According to PBE+D3(BJ), a two-dimensional (2D) nanosheet of Janus PtSSe (4 ML) (remark: doubtful) has a work function of 5.6 eV. At the PBE level, the (001) trirutile MgTa₂O₆ surface (9.2-Å-thick slab) shows an ionization energy of 7.4 eV. At the PBE0 level, the (11-20) surface of rhombohedral BiAlO3 (R3c) (10.7 Å film) shows a theoretical band gap of 4.0 eV. At the PBE level, a (010) film of TiSi (about 8 Å thick, with Zr for the outermost Ti) shows a density of states within about 0.2 eV of the Fermi level of 0.687 states/eV per atom.